formula, symmetry, system, functional, remark, result
Al2Ga2Sb2O9, No. 55, calculated at 600 K, r²SCAN, -, Cv-weighted anharmonic phonon linewidth as % of frequency 5.5
P63/mmc Cr2AlC(0001) on P4/mmm FePt(100), -, -, r2SCAN+rVV10, -, interfacial work of separation 4.94 J/m2
Sn2GaAu, No. 160, 197Au Mössbauer parameters, r²SCAN, -, nuclear quadrupole splitting of Au 0.14 mm/s; EFG tensor eigenvalue Vzz for Au 1.29 ×10²¹ V/m²; electric field gradient asymmetry η at the gold nucleus 0.00
SrHg(100)/ZnSb(100) interface, -, -, r2SCAN+rVV10 with HSE06 band edges, this method failed a lab check: a barrier's change between two metals on one substrate, n-type Schottky barrier height 0.27 eV; p-type Schottky barrier height 0.30 eV
Al3In2FeY3, No. 189, -, r2SCAN with spin–orbit coupling, -, magnetocrystalline anisotropy coefficient 0.097 MJ/m³; E_MCA 0.12 meV per magnetic atom
GaNiCoTa, No. 216, -, r2SCAN with spin–orbit coupling, -, magnetocrystalline anisotropy coefficient 1.26 MJ/m³; E_MCA 0.41 meV per magnetic atom
Ta2Ca4O9, No. 14, "W on the Ta site, 4e site at (0.33, 0.51, 0.16), most favorable growth conditions for the defect", r2SCAN with HSE06 band edges, further charges may be stable, "E_f(q = +1, EF = E_VBM) -3.46 eV; E_f(q = 0, EF = E_VBM) 0.78 eV; E_f(q = -1, EF = E_VBM) 5.51 eV; E_f(q = -2, EF = E_VBM) 10.59 eV; E_f(q = -3, EF = E_VBM) 16.96 eV"
two-layer pseudowollastonite (CaSiO3), C2/c, "O vacancy, site 8f at 0.23 0.4 0.39", DD-RSH-CAM, further charges may be stable, (+1/+2) thermodynamic transition level above the valence band edge 4.12 eV; (+1/+2) thermodynamic transition level below the conduction band edge 4.80 eV
PbK2P4O12, No. 82, calculated at 300 K, r²SCAN, -, Cv-weighted anharmonic phonon linewidth as % of frequency 4.1
AuGeAs, No. 5, -, GW (G0W0 from HSE06), -, calculated band gap with SOC 0.46 eV
SnGa5La3O14, No. 150, "Mg on the Ga site, defect at 3f (0.76, 0, 0.5), synthesis conditions under which it forms most readily", r2SCAN with HSE06 band edges, "By its imaginary polar vibration the perfect crystal would distort at 0 K, and these numbers are for the undistorted form", defect formation energy with EF halfway between the VBM and CBM 1.10 eV
Zn3Au2Ag8, No. 2, 197Au Mössbauer parameters, r²SCAN, -, nuclear quadrupole splitting of Au 0.93 mm/s; EFG tensor eigenvalue Vzz for Au 8.18 ×10²¹ V/m²; electric field gradient asymmetry η at the gold nucleus 0.67